Calculated properties

Task: estimate the r2SCAN meta-GGA result for Sc2IO6 (P42/mnm).
Answer: colour CIELAB (L*) 49, colour CIELAB (a*) -1, colour CIELAB (b*) -9 and colour CIELAB (C*) 9

Task: estimate the r2SCAN+rVV10 result for U3Tl2Po6 (C2/m).
Answer: mean Bader charge (U) 1.59 e, mean Bader charge (Tl) 0.43 e and mean Bader charge (Po) -0.94 e